* F-covered AlN(0001) (3 F per 4 topmost Al), surface Al atom (bonded to 3 N and F; 1.8 Å below the adsorbate-free surface's top heavy atom; one of 2 alike) beside intact adsorbed EtOH, adsorbed at a surface density of 1.00 × 10¹⁴ per cm²: HSE06 ΔSCF on r2SCAN+rVV10 geometries (remark: its lab check passed, but had no case like this; the slab has an unscreened polarization field; the slab's own field lowers the top's lines by roughly 0.55 eV against the substrate's; its calibration, in a metal, may not carry over; a bond of the surface opens) Al 2p3/2 BE (vs. E_vac of the adsorbate-free surface, one-point calibration to experiment) 81.10 eV
* Al(111) (clean surface), surface Al atom (bonded to 9 Al, and to C of the adsorbate; 0.1 Å above the adsorbate-free surface's top heavy atom) beside reacted Mo(CO)6 (split into C6MoO5 (on Al) and O (on Al)), adsorbed at a surface density of 0.91 × 10¹⁴ per cm²: PBEsol ΔSCF on r2SCAN+rVV10 geometries (remark: its lab check passed, but had no case like this; other products may be lower) Al 2p3/2 BE (vs. E_F, one-point calibration to experiment) 72.47 eV, aluminum 2p3/2 core-electron binding energy shift (ΔCEBE) from the same level in the substrate -0.18 eV
* bare amorphous Al2O3 substrate, surface Al atom (bonded to 3 O, and to C of the adsorbate; level with the adsorbate-free surface's top heavy atom) beside intact adsorbed InMe3, adsorbed at a surface density of 0.90 × 10¹⁴ per cm²: PBEsol ΔSCF on r2SCAN+rVV10 geometries (remark: its lab check passed, but had no case like this; one small patch, and a learned potential made the glass; partly dissociated, with a bond stretched by over 18%; its calibration, in a metal, may not carry over; at best metastable, as a reacted form is lower) Al 2p3/2 BE (vs. E_vac of the adsorbate-free surface, one-point calibration to experiment) 78.65 eV